First-principles data

Within DFT (PBEsol), Ge1 Te1 in R3m (polar rhombohedral structure, in compression along [2-1-10], other stresses relaxed) (remark: past the first instability in r2SCAN) is found to have a true compressive stress (at 14% compressive strain) of 11.0 GPa, a true compressive stress (at 14.8% compressive strain) of 11.8 GPa, a true compressive stress (at 15% compressive strain) of 11.8 GPa, a true compressive stress (at 15.2% compressive strain) of 11.6 GPa, a true compressive stress (at 15.5% compressive strain) of 10.5 GPa and a true compressive stress (at 16% compressive strain) of 9.54 GPa.

the tungsten carbide WC in P-6m2 (WC structure, under uniaxial compressive stress along [10-10]) was studied in RPBE, where its true compressive stress (at 0.8% compressive strain) equals 4.78 GPa, its true compressive stress (at 2% compressive strain) equals 12.3 GPa, its true compressive stress (at 4% compressive strain) equals 25.4 GPa, its true compressive stress (at 6% compressive strain) equals 39.7 GPa, its true compressive stress (at 8% compressive strain) equals 55.0 GPa and its true compressive stress (at 10% compressive strain) equals 70.7 GPa.

Within r2SCAN meta-GGA, intermetallic Al3Sc in Pm-3m (L1_2 structure, uniaxial compression along [111], all other stress components relaxed) is found to have a true compressive stress (at 0.8% compressive strain) of 1.64 GPa, a true compressive stress (at 2% compressive strain) of 4.22 GPa, a true compressive stress (at 4% compressive strain) of 8.72 GPa, a true compressive stress (at 6% compressive strain) of 13.5 GPa, a true compressive stress (at 8% compressive strain) of 18.8 GPa and a true compressive stress (at 10% compressive strain) of 24.7 GPa.

C1 Si1 in F-43m (under uniaxial compression along [110], all other stress components relaxed) was studied in RPBE (remark: past the first instability in r2SCAN), where its true compressive stress (at 24% compressive strain) equals 106.1 GPa.

Within DFT (PBEsol), TiAl in P4/mmm (L10 structure, in compression along [001], other stresses relaxed) (remark: past the first instability in r2SCAN) is found to have a true compressive stress (at 12% compressive strain) of 9.63 GPa, a true compressive stress (at 13% compressive strain) of 9.82 GPa, a true compressive stress (at 14% compressive strain) of 9.74 GPa and a true compressive stress (at 16% compressive strain) of 8.60 GPa.

CdTe in F-43m (in compression along [100], other stresses relaxed) was studied in DFT (PBEsol) (remark: past the first instability in r2SCAN), where its true compressive stress (at 30% compressive strain) equals 2.82 GPa.

Ru in Fm-3m (under uniaxial compression along [100], all other stress components relaxed) was studied in RPBE (remark: past the first instability in r2SCAN), where its true compressive stress (at 16% compressive strain) equals 41.9 GPa.

TaAl3 in I4/mmm (D022 structure, in compression along [110], other stresses relaxed) was studied in DFT (PBEsol), where its true compressive stress (at 0.8% compressive strain) equals 2.56 GPa, its true compressive stress (at 2% compressive strain) equals 6.76 GPa, its true compressive stress (at 4% compressive strain) equals 14.8 GPa, its true compressive stress (at 6% compressive strain) equals 24.3 GPa, its true compressive stress (at 8% compressive strain) equals 35.4 GPa and its true compressive stress (at 10% compressive strain) equals 48.6 GPa.

CoAl in Pm-3m (in compression along [100], other stresses relaxed) was studied in r2SCAN meta-GGA (remark: run without spin, though a magnetic state lies lower at the highest stress; past the first instability in r2SCAN), where its true compressive stress (at 20% compressive strain) equals 116.5 GPa, its true compressive stress (at 22% compressive strain) equals 125.4 GPa, its true compressive stress (at 24% compressive strain) equals 140.0 GPa, its true compressive stress (at 26% compressive strain) equals 158.2 GPa, its true compressive stress (at 28% compressive strain) equals 177.8 GPa and its true compressive stress (at 30% compressive strain) equals 206.0 GPa.

Within DFT (PBEsol), the gallium antimonide GaSb in F-43m (under uniaxial compression along [110], all other stress components relaxed) is found to have a true compressive stress (at 12% compressive strain) of 11.5 GPa, a true compressive stress (at 13% compressive strain) of 12.1 GPa, a true compressive stress (at 14% compressive strain) of 12.3 GPa, a true compressive stress (at 14.5% compressive strain) of 12.3 GPa, a true compressive stress (at 15% compressive strain) of 11.8 GPa and a true compressive stress (at 16% compressive strain) of 11.1 GPa.

the aluminum arsenide AlAs in F-43m (under uniaxial compression along [111], all other stress components relaxed) was studied in RPBE (remark: past the first instability in r2SCAN), where its true compressive stress (at 23.5% compressive strain) equals 20.2 GPa and its true compressive stress (at 24% compressive strain) equals 19.8 GPa.